First-principles data

tetragonal AlCa₂Zn (P4/mmm, tetragonal) by r2SCAN -> states at the Fermi level per eV per atom of its element (Ca 3d) 0.33, states at the Fermi level per eV per atom of its element (Zn 3d) 0.005, states at the Fermi level per eV per atom of its element (Al 3p) 0.58
orthorhombic LaNiSn₃ (Cmmm, orthorhombic) by r2SCAN -> states at the Fermi level per eV per atom of its element (La 5d) 0.52, states at the Fermi level per eV per atom of its element (La 4f) 0.065, states at the Fermi level per eV per atom of its element (Ni 3d) 0.35, states at the Fermi level per eV per atom of its element (Sn 5s) 0.022, states at the Fermi level per eV per atom of its element (Sn 5p) 0.17
rhombohedral AgGaInMg (R3m, rhombohedral) by r2SCAN -> states at the Fermi level per eV per atom of its element (Ag 4d) 0.049, states at the Fermi level per eV per atom of its element (In 5s) 0.12, states at the Fermi level per eV per atom of its element (In 5p) 0.25, states at the Fermi level per eV per atom of its element (Ga 4s) 0.055, states at the Fermi level per eV per atom of its element (Ga 4p) 0.37
hexagonal Co₃RuSc₂ (P6₃/mmc, hexagonal) by r2SCAN -> states at the Fermi level per eV per atom of its element (Sc 3d) 0.40, states at the Fermi level per eV per atom of its element (Co 3d) 0.94, states at the Fermi level per eV per atom of its element (Ru 4d) 0.73
orthorhombic Sc₂SeSn (Pmmn, orthorhombic) by r2SCAN -> states at the Fermi level per eV per atom of its element (Sc 3d) 0.38, states at the Fermi level per eV per atom of its element (Sn 5s) 0.002, states at the Fermi level per eV per atom of its element (Sn 5p) 0.23, states at the Fermi level per eV per atom of its element (Se 4p) 0.030
monoclinic C₃Ti₅Zr (C2/m, monoclinic) by r2SCAN -> states at the Fermi level per eV per atom of its element (Zr 4d) 0.58, states at the Fermi level per eV per atom of its element (Ti 3d) 0.86, states at the Fermi level per eV per atom of its element (C 2p) 0.056
orthorhombic AgGeSi₂Sr₂ (Fmmm, orthorhombic) by r2SCAN -> states at the Fermi level per eV per atom of its element (Sr 4d) 0.15, states at the Fermi level per eV per atom of its element (Ag 4d) 0.011, states at the Fermi level per eV per atom of its element (Ge 4s) 0.002, states at the Fermi level per eV per atom of its element (Ge 4p) 0.085, states at the Fermi level per eV per atom of its element (Si 3p) 0.13
tetragonal RuV₃W₂ (P4/mmm, tetragonal) by r2SCAN -> states at the Fermi level per eV per atom of its element (V 3d) 0.53, states at the Fermi level per eV per atom of its element (W 5d) 0.40, states at the Fermi level per eV per atom of its element (Ru 4d) 0.34
hexagonal Co₃Mn (P6̄m2, hexagonal) by r2SCAN -> states at the Fermi level per eV per atom of its element (Mn 3d) 0.34, states at the Fermi level per eV per atom of its element (Co 3d) 0.83
LaAl6 (P4/nbm) by r2SCAN -> states at the Fermi level per eV per atom of its element (La 5d) 0.24, states at the Fermi level per eV per atom of its element (La 4f) 0.051, states at the Fermi level per eV per atom of its element (Al 3p) 0.11
orthorhombic PdRuV (Cmc2₁, orthorhombic) by r2SCAN -> states at the Fermi level per eV per atom of its element (V 3d) 0.81, states at the Fermi level per eV per atom of its element (Ru 4d) 0.52, states at the Fermi level per eV per atom of its element (Pd 4d) 0.38
hexagonal Ge₂Hf₆Mn (P6̄2m, hexagonal) by r2SCAN -> states at the Fermi level per eV per atom of its element (Hf 5d) 0.63, states at the Fermi level per eV per atom of its element (Mn 3d) 0.41, states at the Fermi level per eV per atom of its element (Ge 4s) 0.004, states at the Fermi level per eV per atom of its element (Ge 4p) 0.077